Calculated properties

compound  space group  system  functional  remark  result
hexagonal MgScGa(10-10) slab  P6₃/mmc  4.1 Å thick film  optB88-vdW  doubtful: it includes the strain energy of another functional's geometry  surface energy per unit area 1.51 J/m²
tetragonal Mg₅In₄Al  P4/mmm  -  MS-PBEl  doubtful: it includes the strain energy of another functional's geometry  E_f -0.11 eV atom⁻¹
trigonal Cd₂Zn₆S₅Te₃  P3m1  Al dopant on a Zn site (AlZn) (site 5 of 6), 1 out of 18  r2SCAN+D3(BJ)-ATM  doubtful: it includes the strain energy of another functional's geometry  substitution energy 1.00 eV
Sc3Ga  P63/mmc  (0001) surface, 9.8 Å film  HSE06  -  electron work function 3.76 eV
Sb2AsS2  C2/m  Si substituting for As, 1 in 6  rVV10  -  substitution energy 0.96 eV
monoclinic Ag₄Hg₂SiGeS₂Te₆  Cm  -  PET-OMat-S (machine-learned potential)  -  volume per atom 30.7 Å3/atom
rhombohedral Ti₂Ir₃Sn₂  R3m  -  r2SCAN  -  volume per atom 17.3 Å3/atom
RbCrC2O6  R-3  Si substituting for C, 1 in 8  HSE06  -  a-axis lattice constant 4.856 angstrom; unit-cell edge length c 19.35 angstrom; mean distance between the dopant and its 3 nearest neighbours 1.562 angstrom; lattice volume change on a per-atom basis 2.240 %
orthorhombic Ti₃NbSi₂  Fmm2  -  LDA  doubtful: it includes the strain energy of another functional's geometry  E_f -0.71 eV atom⁻¹
Ba2PtSi  R3m  -  SevenNet-0 (machine-learned potential)  -  stiffness matrix element C11 32.66 GPa; stiffness matrix element C12 22.38 GPa; stiffness matrix element C13 0.84 GPa; stiffness matrix element C33 1.29 GPa; stiffness matrix element C44 -0.06 GPa
TaCoNiAl  F-43m  (110) surface, 8.3 Å film  SOGGA  doubtful: it includes the strain energy of another functional's geometry  surface energy per unit area 2.38 J/m²
monoclinic SrCa₂YSe₄  P2/m  neutral Sr self-interstitial (Srᵢ), supercell size: 32 atoms, reference: pure elements  PBEsol  -  energy of formation 3.95 eV
orthorhombic MgCd₅Y₃Ag₃  Imm2  -  PBEsol  -  volume per atom 20.9 Å3/atom
cubic Se  Pm-3m  -  HISS  -  D(E) averaged from about 0.4 eV below to about 0.4 eV above EF 0.410 states/eV per atom
monoclinic Ca₂PbSnO₆(010) slab  P2₁/c  11.6 Å thick film  r2SCAN  -  ionization potential (IP) 6.43 eV
tetragonal LaNi₄Ge₂(101) slab  I4/mcm  7.8 Å thick film  HSE06  -  D(E) averaged from about 0.2 eV below to about 0.2 eV above EF 0.470 states/eV per atom
BaZn3Ga  I4mm  -  r2SCAN  -  a-axis lattice constant 4.517 angstrom; unit-cell edge length c 10.74 angstrom; crystallographic density Dx 6.113 g/cm^3; ⟨dNN⟩ 2.784 angstrom; shortest interatomic distance 2.607 angstrom
orthorhombic HgZn₄S₄Se(100) slab  Imm2  7.8 Å thick film  PBEsol+D3(BJ)  -  ionization potential (IP) 5.56 eV
hexagonal Cs₃AgO  P6₃/mmc  -  PBEsol  -  stiffness matrix element C44 1.65 GPa; Γ-point frequency of the computational cell's topmost phonon branch 314.8 1/cm; Poisson's ratio (Voigt–Reuss–Hill average) 0.285; isotropic aggregate VP 1.715 km/s; speed of sound (shear waves, polycrystal) 0.941 km/s; Debye temperature (elastic) 92.42 K
scheelite-type ZrGeO₄  -  Bi dopant on a Zr site (BiZr), x_Bi = 12.5%  r2SCAN  doubtful: a missing or small moment may come from starting with too little spin, or none  calculated width of the largest electronic gap close to EF 3.274 eV; calculated occupied-unoccupied gap 0.000 eV
tetragonal InAlSe₂(100) slab  I4/mcm  8.1 Å thick film  r2SCAN  -  surface energy per unit area 0.13 J/m²
triclinic Sn₂HgBi₂(001) slab  P-1  11.5 Å thick film  LDA  -  electron work function 4.36 eV
Sr3SeTe2  Immm  (001) surface, 13.8 Å film  r2SCAN  -  ionization potential (IP) 4.49 eV
IrPdGe2  Pmn21  (100) surface, 3.6 Å film  LDA  -  D(E) averaged from about 0.2 eV below to about 0.2 eV above EF 0.650 states/eV per atom
RuCu8Al3  P3m1  neutral Al vacancy (next to 13 Cu and 1 Ru), 48-atom cell  r2SCAN  -  average outward displacement of the defect's nearest neighbors -0.057 angstrom; maximum host-atom displacement 0.272 angstrom
Ti2NbMo3N6  R3  Zr substituting for Ti (site 1 of 2), 1 in 8  r2SCAN  -  D(E) averaged from about 0.4 eV below to about 0.4 eV above EF 0.347 states/eV per atom
orthorhombic Ag₂O₃  Fdd2  Se dopant on an Ag site (SeAg), x_Se = 25%  HSE06  doubtful: the result may have an error that comes from the set-up or the analysis  calculated width of the largest electronic gap close to EF 1.732 eV
orthorhombic Cr₃Co₅  Cmmm  -  PBEsol  -  incompressibility 279 GPa
tetragonal Rb₂AgBiCl₆(100) slab  I4/m  11.0 Å thick film  SG4  -  electron affinity 3.68 eV
1T-TaS2  P-3m1  Mo substituting for Ta, 1 in 9  BEEF-vdW  doubtful: a reported test of magnetic order or of stability may not show what is said of it  D(E) averaged from about 0.4 eV below to about 0.4 eV above EF 0.363 states/eV per atom
orthorhombic Ga₅AlSb₆  Pmm2  -  r2SCAN  -  a-axis lattice constant 4.347 angstrom; cell parameter along the b axis 13.04 angstrom; unit-cell edge length c 6.125 angstrom
triclinic Ge₂SbTe₄  P-1  I dopant on a Te site (ITe) (5-fold site), 1 out of 20  AM05  -  D(E) averaged from about 0.4 eV below to about 0.4 eV above EF 0.336 states/eV per atom